Computed values

| Formula | Symmetry | Case | Theory | Result |
|---|---|---|---|---|
| In$_{2}$Ni$_{3}$Si$_{3}$O$_{12}$ | Pnma | - | r²SCAN | maximum on-site magnetic moment 1.68 μB; magnetic polarization J 0.00 T; min(E$_{non}$-FM) − E$_{FM}$ -3 meV per magnetic atom |
| La3MnSi5 | P-62m | - | r²SCAN | average volume per atom 21.9 A^3/atom |
| Nb$_{8}$SnCa$_{7}$F$_{48}$ | Cm | - | r²SCAN | average volume per atom 18.6 A^3/atom |
| Zn$_{2}$CuNi(331) | Fm-3m | non-spin-polarized | r²SCAN | WF 4.59 eV |
| Zn$_{3}$Ir$_{4}$Ti | Im-3m | - | r²SCAN | G-modulus 101 GPa; modulus of elasticity in tension 267 GPa |
| W$_{6}$Nb$_{4}$Ta$_{14}$GeS$_{3}$ | P4mm | - | GGA-PBEsol | E$_{form}$ -0.30 eV atom⁻¹ |
| Ir$_{2}$CaSiAs(112) | P4/nmm | - | r²SCAN | WF 4.19 eV |
| WLiN$_{2}$ | P6$_{3}$/mmc | - | r²SCAN | incompressibility 180 GPa |